At the r2SCAN meta-GGA level, Tl2CdSnTe4 (space group I-42m) (remark: signs depend on the cell's orientation) shows a NLO coefficient d14 of -84.5 pm/V.
According to r2SCAN meta-GGA, Sr2ScAlS5 (space group Cmc21) (at 300 K) has a frequency below which phonons contribute 50% of κ_L of 49 cm⁻¹ and a frequency below which phonons contribute 90% of κ_L of 181 cm⁻¹.